Computed values

compound & space group & functional & result \\
\hline
SrSnN$_2$ & No. 122 & DFT (r2SCAN) & mean electron effective mass 0.27 electron masses \\
Nd7S6Cl9 & P2/c & r2SCAN+rVV10 & formation energy -2.58 eV per atom \\
NaLiTcBr$_6$ & No. 163 & r2SCAN+rVV10 & electron density of states mass 7.5 m_e; effective density of conduction states at 300 K 5.1e+20 per cm³; distance to the next conduction band of its spin 0.00 eV; hole mass 8.3 m_e; hole density of states mass 9.0 m_e; effective density of valence states at 300 K 6.7e+20 per cm³ \\
Mn$_2$CuGa$_4$ & No. 139 & DFT (r2SCAN) & net magnetic moment 0.86 μB per atom \\
Rb$_4$RhSbBr$_{12}$ & No. 123 & r2SCAN+rVV10 & states at the Fermi level per eV per atom of its element (Rh 4d) 1.25; states at the Fermi level per eV per atom of its element (Sb 5s) 0.35; states at the Fermi level per eV per atom of its element (Sb 5p) 0.003; states at the Fermi level per eV per atom of its element (Br 4p) 0.16 \\
CdGa$_4$As$_4$S & No. 160 & DFT (r2SCAN) & hole mass (in the ab plane) 0.37 m_e; hole mass (along c) 7.0 m_e \\
Sc$_4$Bi$_2$AsSe & No. 10 & DFT (r2SCAN) & reflectance (450 nm) 44 %; reflectance (550 nm) 42 %; reflectance (633 nm) 39 %; reflectance (650 nm) 38 % \\
ScCoRu2C & P4/mmm & DFT (r2SCAN) & mean Bader charge (Sc) 1.59 e; mean Bader charge (Co) 0.17 e; mean Bader charge (Ru) -0.32 e; mean Bader charge (C) -1.12 e \\
monoclinic CoC$_2$O$_4$·2H$_2$O & - & r2SCAN+U+rVV10 & shear modulus 17.5 GPa; Young's modulus 45.0 GPa; Poisson ratio 0.29; density 2.61 g/cm³; hydrostatic bulk modulus 21.3 GPa; universal anisotropy index 5.5 \\
Ni$_9$CuZn$_2$ & No. 123 & r2SCAN + SOC & magnetic anisotropy constant 0.28 MJ/m³; magnetic anisotropy energy 0.025 meV per magnetic atom; magnetic anisotropy field 1.7 T; magnetic hardness parameter 1.47; bound on the energy product 32 kJ/m³; spin magnetisation 0.40 T \\
Cu2SnV3(PO4)6 & P1 & r2SCAN+U & mean Bader basin volume (Cu) 12.9 Å³; mean Bader basin volume (Sn) 9.5 Å³; mean Bader basin volume (V) 7.1 Å³; mean Bader basin volume (P) 2.8 Å³; mean Bader basin volume (O) 15.2 Å³ \\
KIn2PuI6 & R3 & r2SCAN+rVV10 & volume 45.4 Å³ per atom \\
Ag6Zn3Al & P21/m & DFT (r2SCAN) & formation energy -0.03 eV per atom \\
NaCaCeBr$_6$ & No. 163 & hybrid DFT (HSE06) & sizes of the largest moments within atomic spheres (Ce) 0.99 μB \\
Ca$_8$PtN$_4$ & No. 216 & DFT (r2SCAN) & cohesive energy with spin-orbit coupling 3.98 eV/atom \\
HfTi$_2$Rh$_5$ & No. 55 & DFT (r2SCAN) & unscreened plasma energy of free electrons 2.97 eV; least unscreened plasma energy over polarisations 2.76 eV; lowest plasmon 10.85 eV; sunlight absorbed by an opaque piece 41 %; daylight through a 10 nm film 15 %; width of hyperbolic range 0.00 eV \\
Ba$_2$Co(OH)$_6$ & No. 14 & r2SCAN+U & largest spin moment within a sphere 2.61 μB; mean spin splitting in the top 1 eV of filled states 0.013 eV; mean spin splitting in the bottom 1 eV of empty states 0.020 eV; best other order less best altermagnet 0.2 meV per magnetic atom \\
Hf2WIn & P4/mmm & DFT (r2SCAN) & electrons per atom (filled shells, Hf 5d) 3.0; band centre from the Fermi level (filled shells, Hf 5d) -2.03 eV; electrons per atom (filled shells, W 5d) 5.1; band centre from the Fermi level (filled shells, W 5d) -1.71 eV; electrons per atom (filled shells, In 5s) 1.1; band centre from the Fermi level (filled shells, In 5s) -6.31 eV \\
La$_2$Ir$_4$InSn$_3$ & No. 115 & DFT (r2SCAN) & electrons per atom (filled shells, Sn 5p) 2.6; band centre from the Fermi level (filled shells, Sn 5p) -3.50 eV \\
HfTi$_2$O$_6$ & No. 12 & DFT (r2SCAN) & mean Bader charge (Hf) 2.80 e; mean Bader charge (Ti) 2.35 e; mean Bader charge (O) -1.25 e \\
YPuS$_3$ & No. 62 & DFT (r2SCAN) & site moments (Pu) 4.70 μB \\
Rb$_2$Ni$_3$InF$_{12}$ & No. 166 & hybrid DFT (HSE06) & calculated band gap 0.00 eV \\
MoCrIr$_2$ & No. 25 & DFT (r2SCAN) & states at the Fermi level 0.57 per eV per atom \\
V$_{12}$Co$_3$Ni & No. 47 & DFT (r2SCAN) & elastic constant (C11) 430 GPa; elastic constant (C12) 123 GPa; elastic constant (C13) 123 GPa; elastic constant (C22) 429 GPa; elastic constant (C23) 124 GPa; elastic constant (C33) 429 GPa \\